Computed values

PbZrO₃ (R3̄c) by hybrid DFT (HSE06) => theoretical density 8.172 g/cm^3, lattice parameter along the a axis 5.851 Å, average distance from the Pb site to its 12 nearest neighbors 2.932 Å; vs experiment: PbZrO3 (Pbam): density 8.3 g/cm³
Fe₃Si (Fm3̄m), under uniaxial strain of -0.8% in the [001] direction by DFT (r2SCAN) => theoretical density 7.302 g/cm^3, mean nearest-neighbour distance 2.436 Å, min. Si–1NN distance 2.436 Å, maximum first-shell bond length around silicon 2.436 Å, average transverse strain 0.387 %; vs experiment: unstrained Fe3Si (Fm-3m): density 7.191 g/cm³ (single crystal, 293 K)
Sn₄CdSeTe₄ (R3m) by DFT (r2SCAN) => theoretical density 6.345 g/cm^3, mean nearest-neighbour distance 3.013 Å, lattice parameter along the a axis 4.414 Å, c-axis length 54.74 Å, average distance from the Cd site to its 6 nearest neighbors 3.032 Å
RbKPdBr₃Cl (Pm) by hybrid DFT (HSE06) => theoretical density 3.355 g/cm^3, mean nearest-neighbour distance 2.673 Å, lattice parameter along the a axis 7.406 Å, lattice parameter b 4.433 Å, c-axis length 7.637 Å, angle β between the conventional lattice vectors a and c 92.55 °
H4SnP2F2 (C2/m) by r2SCAN+D3(BJ) => theoretical density 2.880 g/cm^3, mean nearest-neighbour distance 1.609 Å, lattice parameter along the a axis 12.28 Å, lattice parameter b 3.999 Å, c-axis length 5.429 Å, angle β between the conventional lattice vectors a and c 105.6 °
Cs₂Li₃H₅ (C2/m) by DFT (r2SCAN) => theoretical density 2.816 g/cm^3, mean nearest-neighbour distance 2.144 Å, lattice parameter along the a axis 13.06 Å, lattice parameter b 3.649 Å, c-axis length 7.843 Å, angle β between the conventional lattice vectors a and c 113.0 °
SrAu2Ge2 (I4/mmm) by DFT (r2SCAN) => theoretical density 9.397 g/cm^3, mean nearest-neighbour distance 2.787 Å, lattice parameter along the a axis 4.587 Å, c-axis length 10.53 Å, average distance from the Ge site to its 4 nearest neighbors 2.611 Å; vs experiment: density 9.89 g/cm³ (ThCr2Si2 type, X-ray density, X-ray diffraction), a = 4.51, c = 10.35 Å (ThCr2Si2 type, X-ray diffraction)
ZnCdSSe (Pmc2₁) by DFT (r2SCAN) => theoretical density 5.006 g/cm^3, mean nearest-neighbour distance 2.418 Å, lattice parameter along the a axis 4.072 Å, lattice parameter b 7.093 Å, c-axis length 6.634 Å, average distance from the Zn site to its 4 nearest neighbors 2.403 Å
Rb₂SrO₂ (P3̄m1) by DFT (PBEsol) => theoretical density 3.829 g/cm^3, mean nearest-neighbour distance 2.616 Å, lattice parameter along the a axis 3.787 Å, c-axis length 10.15 Å, average distance from the Rb site to its 7 nearest neighbors 3.224 Å
Ti₂GaP (R3̄m) by DFT (r2SCAN) => theoretical density 4.985 g/cm^3, mean nearest-neighbour distance 2.490 Å, lattice parameter along the a axis 3.412 Å, c-axis length 19.47 Å, average distance from the Ti site to its 6 nearest neighbors 2.557 Å
Ta₃NbC₂Se₄ (Cm) by r2SCAN+D3(BJ) => theoretical density 9.365 g/cm^3, mean nearest-neighbour distance 2.379 Å, lattice parameter along the a axis 18.21 Å, lattice parameter b 3.318 Å, c-axis length 5.757 Å, angle β between the conventional lattice vectors a and c 95.96 °
AuPdCuSn (I4̄m2) by DFT (r2SCAN) => theoretical density 12.37 g/cm^3, mean nearest-neighbour distance 2.806 Å, lattice parameter along the a axis 4.163 Å, c-axis length 7.527 Å, average distance from the Au site to its 12 nearest neighbors 2.852 Å